Formula	Symmetry	Method	Remark	Result	measured
H2 I4 K1 Tl1	I422, tetragonal	PBEsol	doubtful	hole effective mass (harmonic mean over directions) 0.804 m_0	-
BaTeS2	P4mm	PET-OMAD-S (machine-learned potential)	-	highest Gamma-point phonon wavenumber of the calculated cell 226.0 cm^-1	-
Mo1 Nb1 V2	F-43m, cubic	r2SCAN	-	density of states N(E) averaged over approximately E<sub>F</sub> ± 0.2 eV 1.330 states/eV per atom; ⟨v<sub>F</sub>⟩ 4.269 10⁵ m/s; direction-averaged Drude plasma frequency 7.460 eV; product of resistivity and electron mean free path, averaged over directions 4.639 10⁻¹⁶ Ω m²	-
Al2 K1 Rb1 Te4	P2/m, monoclinic	PBEsol	-	lowest zone-centre optic mode frequency (negative when imaginary) 38.99 cm^-1; direction-averaged optical dielectric constant 5.467; mean long-wavelength refractive index 2.338	-
N2 Ta1 Zn1	P4/mmm, tetragonal	r2SCAN	-	density of states N(E) averaged over approximately E<sub>F</sub> ± 0.2 eV 0.196 states/eV per atom; ⟨v<sub>F</sub>⟩ 8.394 10⁵ m/s; direction-averaged Drude plasma frequency 6.314 eV; in-plane Drude plasma frequency 6.715 eV; intraband plasma energy for polarisation parallel to the c axis 5.426 eV; product of resistivity and electron mean free path, averaged over directions 11.44 10⁻¹⁶ Ω m²	-
TiZrSn2P2	P4mm	r2SCAN	-	density of states N(E) averaged over approximately E<sub>F</sub> ± 0.2 eV 0.479 states/eV per atom	-
Au3 Ba2 Ge1	Pmm2, orthorhombic	r2SCAN	-	Debye temperature derived from elastic moduli 155.8 K	-
indium monoselenide	Pnnm, orthorhombic	r2SCAN+D4	-	calculated min. direct gap 1.640 eV	InSe (rhombohedral, R3m): smallest direct gap = 1.35 eV